| Formula | Space group | Case | Theory | Remark | Result |
|---|---|---|---|---|---|
| SnTiO₃ | Imma | - | MACE-MPA-0 (machine-learned potential) | - | volume 12.4 Å³ per atom |
| TiMoCo | Ima2 | +2.4% biaxial strain parallel to (100) | DFT (PBEsol) | - | density of states within about 0.2 eV of the Fermi level 1.088 states/eV per atom; energy relative to the unstrained cell 17.47 meV/atom; mean in-plane stress, positive in tension 8.123 GPa |
| PbHfO₂S | P4/mmm | - | DFT (PBEsol) | - | formation energy -2.13 eV per atom |
| K₂Na₂PBr | P4mm | - | HSE06@PBE | - | calculated smallest direct gap 0.859 eV |
| WS2 | - | sheet | Stillinger-Weber (force field) | without LO-TO splitting | highest zone-center phonon 486 cm⁻¹ |
| NiAs-type PtSn | - | ε = +2% along [11̄00], all other strain components zero | DFT (PBEsol) | - | density of states within about 0.2 eV of the Fermi level 0.376 states/eV per atom; mean Fermi velocity 9.579 10⁵ m/s; energy relative to the unstrained cell 4.531 meV/atom; uniaxial stress, positive in tension 3.582 GPa |
| delafossite CuAlO₂ | R3̄m | - | DFT (PBE) | - | lowest optical phonon at the zone centre (negative if imaginary) 152.1 cm⁻¹ |
| RuCo₂Si₆ | P3̄m1 | - | SevenNet-0 (machine-learned potential) | - | volume 13.6 Å³ per atom |
| NbWMoS₆ | Cm | +1.5% biaxial strain parallel to (010) | r²SCAN+D3(BJ) | - | lattice constant a 12.37 Å; lattice constant b 3.219 Å; lattice constant c 9.738 Å; density 5.582 g/cm³; mean distance to the nearest neighbour 2.416 Å; shortest distance from Mo to its first shell of neighbours 2.412 Å |
| Ni3CoN | R3m | - | DFT (PBE) | - | magnetic moment 0.07 μB per atom |
| B2 CsAu | - | at 8 gigapascals | B3LYP | - | calculated smallest direct gap 1.408 eV |
| LiCoOSe | R3m | at 3 gigapascals | DFT (PBEsol) | doubtful | hole mass (harmonic mean over directions) 3.125 m_e |
| Sr2Hg2CTe | P-6 | at 1 GPa | DFT (PBE) | - | lattice constant a 7.937 Å; lattice constant c 8.782 Å; density 7.446 g/cm³; mean distance to the nearest neighbour 2.884 Å; shortest distance from Te to its first shell of neighbours 3.174 Å; longest distance from Te to its first shell of neighbours 3.476 Å |
| MgBe₂N₂ | P3̄m1 | - | PBEsol+D3 | - | calculated band gap 4.12 eV |
| zinc-blende SnC | - | - | PET-OMat-S (machine-learned potential) | - | shear modulus (Hill average) 87.62 GPa; Young's modulus (Hill average) 211.0 GPa; elastic constant C11 198.3 GPa; elastic constant C12 79.01 GPa; elastic constant C44 113.4 GPa; Poisson's ratio (Hill average) 0.204 |
| LaScO₃ | P3m1 | - | MACE-MPA-0 (machine-learned potential) | without LO-TO splitting | highest zone-center phonon 560 cm⁻¹ |